First-principles data

Formula; Symmetry; Case; Theory; Remark; Result
CoCl₂ on Co/Si-terminated CoSi(100) with 13.7 preadsorbed Si atoms per nm²; -; 1.17 nm² cell; rev-vdW-DF2; "this method missed its lab check on clean surfaces; it may split as it lands"; "adsorbate binding energy (negative = attractive) -3.76 eV; change in adsorbate binding energy from the clean surface (positive = weakened, negative = strengthened) 0.21 eV"
HfSiO4; I41/amd; Ti on Hf's site next to a vacancy of Si, in its lowest form at each charge; DD-r²SCAN; not checked against measurements; "relaxation volume for q = -1, EF at the VBM 1.7 Å3; relaxation volume of the defect with charge -1, electron chemical potential at the CBM -2.2 Å3"